Computed values

an O vacancy with added 2 H near the interface of amorphous Al2O3 on β-Ga2O3(-201) (1.1 Å into the amorphous Al2O3 from interface 1) was studied in r2SCAN (remark: one site in one model; a lower structure may be missing; includes a wider rearrangement of the stack; not checked against measurements), where its binding energy (positive if bound) relative to 2 separate atoms of interstitial H 5.3 Å into the amorphous Al2O3 (Fermi level at mid-gap of β-Ga2O3) equals -2.53 eV.